HSE06 hybrid DFT gives PtRb₂ (Fm3̄m, #225) (at the lattice parameters of K₂Pt) a theoretical Eg of 2.39 eV.